DFT results

[r2SCAN+rVV10+SOC] Hf2Ta3VC6 (space group C2/m), neutral B interstitial, 36-atom cell: average DOS within approximately ±0.4 eV of the Fermi level = 0.277 states/eV per atom
[PBEsol] orthorhombic CrRh5 (space group Cmmm, orthorhombic): K0 = 282 GPa
[HISS] MgGa2Te4 (space group I-42m), (101) surface, 10.7 Å film: calculated electronic band gap = 2.15 eV
[HSE06+D3] monoclinic InSbS3 (space group C2/m, monoclinic), 2D sheet, 2 layers thick: calculated smallest valence-to-conduction band gap at the same k-point = 2.079 eV, harmonic average of the effective mass of holes over crystal directions = 0.720 m₀
[HSE06] orthorhombic TaW3S2Se6 (space group Pmm2, orthorhombic), tellurium substituting for selenium (site 1 of 3), sublattice concentration 1/12 (remark: doubtful: it includes the strain energy of another functional's geometry): substitution energy = 0.80 eV
[GAM] (001)-oriented orthorhombic CaLaSi2 surface (space group Cmcm, orthorhombic), 6.6 Å thick layer: average DOS within approximately ±0.2 eV of the Fermi level = 0.474 states/eV per atom
[HSE06] rhombohedral Sb4Te3 (space group R-3m, rhombohedral), silver substituting for antimony (3-fold site), sublattice concentration 1/16: calculated E_gap (HOMO-LUMO) = 0.000 eV
[PBEsol] (11-20)-oriented rhombohedral RbBiF6 surface (space group R-3, rhombohedral), 11.7 Å thick layer: CBM depth below vacuum = 6.58 eV
[HSE06] brownmillerite-type Sr2In2O5: calculated largest energy gap near the Fermi level = 2.355 eV, calculated E_gap (HOMO-LUMO) = 2.355 eV
[r2SCAN] Cr2TeO6 (space group P42/mnm), (001) surface, 13.7 Å film: calculated electronic band gap = 1.20 eV
[PBEsol] tetragonal ZrNbGa (space group P4/nmm, tetragonal), neutral niobium vacancy, 24-atom supercell, referenced to the pure elements: formation energy E_f = 2.53 eV
[LDA] tetragonal Mg2Y2Ag3Au (space group I4mm, tetragonal) (remark: doubtful: it includes the strain energy of another functional's geometry): heat of formation = -0.40 eV atom⁻¹